Calculations on a Ge atom (bonded to 3 Si at 2.39 to 2.47 Å; 2.0 Å from the defect's centre; 6.6 Å into the Si0.75Ge0.25 from the interface) at a Ge vacancy (charge -1; spin moment 1 μB; 7.7 Å into the Si0.75Ge0.25 from the interface) in a stack of SiO₂/Si₀.₇₅Ge₀.₂₅(001) stack with the Si₀.₇₅Ge₀.₂₅ coherently strained to silicon with PBEsol ΔSCF on HSE06 geometries (remark: atoms' shifts narrowly missed their lab check; one small model of the interface; the alloy is an ordered stand-in) yield an initial-state part of the Ge 2p shift (relative to the same atom without the defect) of -0.54 eV and a final-state (screening) part of the Ge 2p shift (relative to the same atom without the defect) of -0.17 eV.
Calculations on the S–B complex (S_Ge–B_Ge) in α-Ge (at the measured lattice, charge +1, atom: Ge with 1 S at 2.43 Å and 3 Ge at 2.45 to 2.47 Å, 2.4 Å from the defect) with r²SCAN ΔSCF (remark: such values missed their lab check; one k-point can split like atoms by about 0.3 eV) yield an initial-state part of the Ge 2p shift (relative to the perfect crystal) of 0.75 eV.